rev-vdW-DF2 gives the cyclo[CCCHCHCCHCHCH] surface species on rhodium (100) a net Bader charge of the adsorbate of -0.53 e, a work function change upon adsorption at one adsorbate per 1.16 nm² of -0.83 eV and a highest-frequency harmonic mode of the adsorbate of 3044 cm^-1. rev-vdW-DF2 predicts that HCO on the Ru(0001) surface at a p-cymene precoverage of 0.6 molecules nm⁻² (1.59 nm² cell, cymene: p-cymene) (remark: an adsorbed state may be short-lived) has a net Bader charge of the adsorbate of -0.48 e, an adsorbate-induced work function change of -0.07 eV and a highest-frequency harmonic mode of the adsorbate of 2823 cm^-1.